Simulation summary

## SiO2/4H-SiC(11-20) stack, C atom (bonded to 1 C at 1.56 Å and 3 Si at 1.92 to 1.95 Å; 1.7 Å from the defect's centre; 2.4 Å into the 4H-SiC from the interface) at a Si vacancy (charge +1; spin moment 1 μB; 3.8 Å into the 4H-SiC from the interface) in a stack
HSE06 ΔSCF results
remark: atoms' shifts narrowly missed their lab check; one small model of the interface; the mean of any spin-split line; atoms move off their sites
core-level C 1s binding-energy shift (relative to the mean line inside the 4H-SiC without the defect): 1.20 eV

## a-In–Ga–Zn–O with cation ratio In:Ga:Zn = 1:3:6, O atom (bonded to 1 In and 3 Zn; 3.98 Å from the defect) at an O vacancy holding two H (charge +2; as one H on metal and a hydroxyl; the missing O was bonded to 2 Ga and 1 Zn; nearest metals Ga at 1.8 Å, Ga at 1.9 Å, Zn at 2.6 Å, Zn at 3.2 Å and Ga at 3.4 Å)
r²SCAN results
remark: such values missed their lab check; a learned potential made the glass
quadrupole coupling C_Q of ¹⁷O: 2.20 MHz
field-gradient asymmetry η: 0.38

## Hf in place of one Mo atom 5.2 Å below the Mo(111) surface
rev-vdW-DF2 results
remark: this method missed its lab check on pure metals
substitution energy (Hf taken from solid Hf, Mo returned to solid Mo): -0.16 eV

## low quartz (silicon dioxide), hafnium substitutional on silicon paired with copper at an interstitial site, charge +1
r²SCAN results
Bader charge of O (mean over 2 atoms 1.5 Å from the defect's centre): -1.44 e
Bader charge of O (mean over 2 atoms 2.9 Å from the defect's centre): -1.43 e
Bader charge of Si (mean over 2 atoms 2.9 Å from the defect's centre): 3.25 e
Bader charge of O (mean over 2 atoms 3.3 Å from the defect's centre): -1.61 e
Bader charge of O (one atom 3.6 Å from the defect's centre): -1.63 e
Bader charge of O (one atom 3.7 Å from the defect's centre): -1.63 e

## Si0.5Ge0.5(100)-2×1:H (one per dimer atom) + O (1.6 per nm²), recoil ejection of SiO2 from the surface, kick along the outward normal to the group SiO2 as a whole with ligands that it shared with its neighbours, which has 1 Si-Si, 1 Si-Ge and 2 O-Si bonds to the surface and whose Si lies 2.70 Å below the highest atom, 1.22 nm² cell at 0 K, one trajectory after a recoil of 13.35 eV, the departing fragment being the kicked atoms with any ligands that hung on them, less any that have broken away
r2SCAN molecular dynamics results
magnetic moment within the departing fragment's atomic spheres (at 102.41 fs): 0.00 μB
magnetic moment within the departing fragment's atomic spheres (at 127.91 fs): 0.00 μB
magnetic moment within the departing fragment's atomic spheres (at 160.91 fs): 0.17 μB
magnetic moment within the departing fragment's atomic spheres (at 220.91 fs): 0.00 μB
magnetic moment within the departing fragment's atomic spheres (at 222.41 fs): 0.00 μB
magnetic moment within the departing fragment's atomic spheres (at 223.91 fs): 0.00 μB

## alpha-aluminium oxide, hafnium substitutional on aluminum paired with a nitrogen substitutional on oxygen, charge -1, spin 1/2, about C1 symmetry, nucleus: O with 4 Al at 1.85 to 1.98 Å, 3.36 Å from the atom with the most spin
HSE results
principal ¹⁷O hyperfine value (smallest in size): -10.8 MHz
principal ¹⁷O hyperfine value (middle in size): -10.9 MHz
principal ¹⁷O hyperfine value (largest in size): -14.5 MHz
core-polarization part of the isotropic ¹⁷O hyperfine coupling: 0.53 MHz

## amorphous indium germanium oxide (In:Ge = 5:1 in atomic ratio) with interstitial hydrogen, 155-atom sample no. 4
HISS + transition-state theory with r2SCAN prefactors results
remark: a learned potential made the glass; the activation energy is too high, to judge by measurements on In-Ga-Zn oxides
activation energy of the defect's diffusivity (charge +1, 100 to 400 °C): 1.10 eV
log10 of the diffusivity's Arrhenius prefactor in cm²/s (charge +1, 100 to 400 °C): -1.7

## α-quartz GeO2 in P3121, interstitial H next to interstitial H, charge 0, atom: O with 2 Ge at 1.74 to 1.75 Å, 2.2 Å from the defect
PBEsol ΔSCF on r2SCAN geometries results
remark: such values missed their lab check
core-level O 1s binding-energy shift (relative to the perfect crystal): -0.12 eV

## orthorhombic titanium monosilicide in No. 62, vacancy-mediated migration of cobalt, on Ti's site, paired with a vacancy of Ti, axes b < c < a
r²SCAN results
remark: not checked against measurements
solute-vacancy binding energy (positive if they attract): 0.38 eV

## SiH2Cl2* → SiH2Cl* + Cl* over Si-terminated NiSi2(111) in the presence of 5.2 CH2CHCH2 per nm², 1.15 nm² cell
harmonic transition-state theory on RPBE//rev-vdW-DF2 results
remark: the layer has a lower arrangement that the search missed; the surface itself rearranges; the layer rearranges into a higher form than its reference, and a lower one may exist; the search may have missed a lower arrangement of the layer; the barrier may be too low, as DFT didn't follow the whole path
log10 of the reaction probability per collision from the gas (300 °C, if the layer doesn't block it): -22.8

## amorphous Ta2O5, reaction Ta-O + HCl → Ta-Cl + H-O of one molecule with one Ta-O bond, at one 1.89 Å bond picked for a low transition state, with the attacked Ta bonded to 5 O, and the leaving O to 2 Ta at an angle of 160° to the bond, at the transition state
r2SCAN+rVV10 results
remark: a learned potential made the glass; the attacked bond doesn't fully break; a higher saddle may lie on the way
distance from the attacked Ta to the leaving O: 1.98 Å
distance from the attacked Ta to the molecule's Cl: 2.94 Å
distance from the molecule's Cl to the transferred H: 1.53 Å
distance from the leaving O to the transferred H: 1.19 Å

## monoclinic HfO2 in P21/c, Sc on Hf's site next to a vacancy of O, in its lowest form at each charge
HSE results
remark: not checked against measurements
change in formation energy at a hydrostatic volume change of -1.5% (charge -1, Fermi level at the valence band top): -11 meV
change in formation energy at a hydrostatic volume change of +1.5% (charge -1, Fermi level at the valence band top): 16 meV
change in formation energy at -2% biaxial strain in the (001) plane (charge -1, Fermi level at the valence band top): 57 meV
change in formation energy at +2% biaxial strain in the (001) plane (charge -1, Fermi level at the valence band top): -81 meV
change in formation energy at -1% strain under uniaxial stress along [100] (charge -1, Fermi level at the valence band top): 40 meV
change in formation energy at +1% strain under uniaxial stress along [100] (charge -1, Fermi level at the valence band top): -43 meV

## hexagonal lanthanum(III) oxide in No. 164, aluminum substitutional on lanthanum paired with an aluminum substitutional on lanthanum, charge +1, spin 1/2, about C1 symmetry, nucleus: O with 5 La at 2.74 to 2.81 Å and 6 O at 2.96 to 3.14 Å, with the most spin
HSE results
net p spin on the atom (in its PAW sphere): 0.697 electrons

## the gas-phase protolysis AlH(CH3)2 + CH3CH(CH3)OH → AlH(CH3CH(CH3)O)(CH3) + CH4
transition-state theory with Eckart tunneling on ωB97M-V//ωB97X-D3(BJ) results
remark: this method missed its lab check on rates; overstated, as the saddle lies below the reactants
log10 of the reaction probability per collision (100 °C, high-pressure limit): -3.2
log10 of the reaction probability per collision (200 °C, high-pressure limit): -3.9
log10 of the reaction probability per collision (300 °C, high-pressure limit): -4.3
log10 of the reaction probability per collision (400 °C, high-pressure limit): -4.5

## aqueous cleavage of the Si-Si bond of SiH(NH2)2-SiH3 (a cluster model of silicon-rich nitride) by water, 3 further explicit waters, in pure water, associative path
ωB97M-V/C-PCM//B3LYP-D4 results
remark: this method missed its lab check
Gibbs energy of the third intermediate relative to the separated reactants (adduct, 25 °C): -14.9 kJ/mol
Gibbs energy of the fourth transition state relative to the separated reactants (Si-Si breaks, 25 °C): 12.8 kJ/mol
Gibbs energy of the fourth intermediate relative to the separated reactants (with the bond broken and a new group on the center, 25 °C): -25.2 kJ/mol
Gibbs energy of the fifth transition state relative to the separated reactants (H transfer, 25 °C): -16.5 kJ/mol
Gibbs energy of the product complex relative to the separated reactants (25 °C): -109.4 kJ/mol

## β-Si3N4(0001) surface terminated with 6.0 NH2 and 6.0 NH per nm², band of the symmetric N-H stretch of weakly hydrogen-bonded NH2 bonded to Hf and Si (one mode per cell) at the reacting site before the step N-HfCl3* + N2H4 → N-HfCl2(NHNH2)* + HCl (earlier: HfCl4 binds at N-H and loses Cl as HCl), 1.5 nm² cell
GGA-PBEsol results
remark: not checked against measurements
infrared intensity (per cell, field normal to the surface): 1.2 km/mol

## the reaction TiCpCl* → Ti(Cp)* + Cl* on Si/Ti-terminated Ti5Si3(0001)
harmonic transition-state theory on rev-vdW-DF2 results
remark: this method missed its lab check on barriers; the program warned about an electronic state
log10 of the forward rate constant in s⁻¹ (200 °C): 7.8
log10 of the forward rate constant in s⁻¹ (300 °C): 8.8
log10 of the forward rate constant in s⁻¹ (400 °C): 9.5
log10 of the backward rate constant in s⁻¹ (300 °C, per site at unit coverages): 3.3

## w-aluminum nitride, ruthenium substitutional on aluminum, charge -1, spin 1, about C3v symmetry, nucleus: Al with 4 N at 1.88 to 1.90 Å, 5.41 Å from the atom with the most spin, mean of 3 alike
DD-PBE0 on HSE06 geometries results
remark: the ground state is unsure
quadrupole coupling eQVzz/h of ²⁷Al: 2.10 MHz
net spin on the atom (in its Voronoi cell): 0.001 electrons

## Si3H8(a) → SiH3SiH2SiH2(a) + H(a) on Si-terminated t-WSi2(112) predosed to a coverage of 18.5 W atoms/nm², 1.24 nm² cell
optB88-vdW//rev-vdW-DF2 results
remark: the same calculation in rev-vdW-DF2 missed its lab check on clean surfaces' barriers; the layer is metastable; no saddle, as the path falls straight to the products; a reactant or product has no intact minimum; further bonds break past the saddle
energy of the proposed path's top relative to the gas-phase reactant: -6.51 eV

## pristine Ni(100) surface, etch step Cl2(g) → 2 Cl (each on 4 Ni) (Cl2 breaking its Cl-Cl bond), 0.96 nm² cell
r2SCAN+rVV10 results
remark: not checked against measurements
reaction energy (from the separated reactants to the product): -5.91 eV

## zircon (ZrSiO4), oxygen vacancy, net spin 0 μB at charge 0 and 1 μB at charge -1
r2SCAN + one-dimensional multiphonon theory with HSE06 coupling results
remark: from an extrapolated curve; such values missed their lab check badly, and real capture can be far faster
direct multiphonon capture cross-section at 300 K (electron capture at charge 0): 4e-16 cm²

## gas-phase abstraction Pt(CH3)3Cp + F → Pt(CH2)(CH3)2Cp + HF
PBE0-D3(BJ)//ωB97X-D3(BJ) results
remark: the same calculation in ωB97M-V missed its lab check on transition metals' reaction enthalpies
reaction enthalpy at 298 K: -146.2 kJ/mol

## bare ZrO2(-111) (monoclinic), reaction GaMe3 → GaMe2* + Me* (dissociative adsorption), 1.33 nm² cell
r2SCAN+rVV10 results
remark: the saddle may be that of another motion; charges from the smooth valence density
Bader charge of the reacting Zr atom at the transition state: 2.60 e
Bader charge of the reacting O atom at the transition state: -1.30 e
Bader charge of the reacting Ga atom at the transition state: 1.43 e
Bader charge of the reacting C atom at the transition state: -0.38 e

## intermediate in the aqueous cleavage of the Si-C bond of Si(OH)3-CF3 (a cluster model of a low-k film, as made or after a plasma) by OH⁻, 3 further explicit waters, etchant at 1 mol/L, associative path; at this point: adduct
B3LYP-D4/C-PCM results
Si-C distance (bond to the leaving group): 2.009 Å

## amorphous Hf2Si2O5N2, reaction Hf-O + HBr → Hf-Br + H-O of one molecule with one Hf-O bond, at one 2.01 Å bond picked for a low transition state, with the attacked Hf bonded to 5 O and 1 N, and the leaving O to 1 Si and 2 Hf at angles of 94° and 162° to the bond
r2SCAN+rVV10 results
remark: a learned potential made the glass; other bonds change too; the molecule falls apart with no barrier
zero-point correction to the reaction energy (from the free gas and the empty glass): 0.17 eV

## Sc-N bond breaking by HF(aq) in ScN modeled as a Sc(OH)F(H2O)-NHSc(OH)2(H2O) cluster, 3 further explicit waters, etchant at 1 mol/L, a path on which the metal first binds the new group
ωB97M-V/SMD//B3LYP-D4 results
remark: this method missed its lab check; includes the metal's uptake of water; the metal may hold too few waters; forms with a further bridge, which can be much lower, were left out
electronic energy of the reactant complex relative to the separated reactants: -184.4 kJ/mol
electronic energy of the first transition state relative to the separated reactants (Sc-F forms): -159.8 kJ/mol
electronic energy of the intermediate relative to the separated reactants (with the bond whole and a new group other than water on the metal): -205.7 kJ/mol
electronic energy of the second transition state relative to the separated reactants (Sc-N breaks and H transfer): -155.4 kJ/mol
electronic energy of the product complex relative to the separated reactants: -257.1 kJ/mol

## grain boundary diffusion of O along the Σ5 (210)[001] symmetric tilt grain boundary in fcc Ir
GGA-PBEsol results
remark: the same calculation in r2SCAN missed its lab check
activation energy including any defect formation (along [001]): 1.18 eV
activation energy including any defect formation (along [1-20]): 1.18 eV
activation energy in the easiest direction minus the bulk's: -1.47 eV
activation energy in the easiest direction minus the bulk's, plus the segregation energy: -3.03 eV

## amorphous Ga-Zn-O with Ga:Zn = 1:2, Ga atom (with a share of the trapped electrons; neighbours O at 1.88, 2.06, 2.07 and 2.12 Å; nearest metal Zn at 2.47 Å; 1.58 Å from the defect) at an O vacancy (charge 0; the missing O was bonded to 1 Ga and 2 Zn; nearest metals Zn at 1.3 Å, Ga at 1.6 Å, Zn at 2.2 Å, Zn at 3.4 Å and Ga at 3.4 Å)
HSE06 on r2SCAN geometries results
remark: such values missed their lab check; a learned potential made the glass
quadrupole coupling C_Q of ⁷¹Ga: -23.5 MHz
field-gradient asymmetry η: 0.56

## amorphous In-Zn-O with In:Zn = 2:1, In atom (bonded to 5 O; 3.59 Å from the defect) at an O vacancy (charge +2; the missing O was bonded to 3 In and 1 Zn; nearest metals In at 2.3 Å, In at 2.5 Å, In at 2.6 Å, In at 2.8 Å and Zn at 2.9 Å)
r²SCAN results
remark: such values missed their lab check, which had only other elements; a learned potential made the glass; includes a lasting rearrangement of the glass; the sign means little, as η is near 1
quadrupole coupling C_Q of ¹¹⁵In: 162 MHz
field-gradient asymmetry η: 0.94

## gaseous Ge(NH2)(dmamp), name: amido(1-dimethylamino-2-methyl-2-propoxo)germanium
ωB97M-V without VV10//ωB97X-D3(BJ) results
dipole moment: 3.44 D

## a-In–Ga–Zn–O with cation ratio In:Ga:Zn = 4:1:1, In atom (bonded to 6 O; 3.89 Å from the defect) at an O vacancy with one H 4.2 Å away (charge -1; as H on metal; the missing O was bonded to 1 In and 2 Ga; the metals nearest to the vacant site are Zn at 1.7 Å, In at 1.8 Å, In at 2.3 Å, In at 2.4 Å and Ga at 3.5 Å)
r²SCAN results
remark: not checked against measurements; a learned potential made the glass; metals trap two of the electrons, and in HSE06 such forms are almost never as stable as charge +1; without the cell's charged background, about 0.2 eV higher per unit of positive charge; with the core hole its sign may differ
initial-state In 1s binding-energy shift (relative to its element's mean in the defect-free film): -0.14 eV
initial-state In 1s binding-energy shift (relative to the same atom without the defect): 0.09 eV

## gallium(III) arsenide in No. 216, ordered substitutional alloy with Mn occupying 1/8 of the Ga sites, neutral Ga7MnAs8 cell of symmetry F-43m, in tension along [111], other stresses relaxed
r²SCAN results
remark: not checked against measurements; earlier instabilities weren't tested
ideal tensile strength (first peak of the true stress): 12.6 GPa
engineering tensile strain at the peak stress: 16.6 %
change in the ideal tensile strength from the pure host's: -4.0 %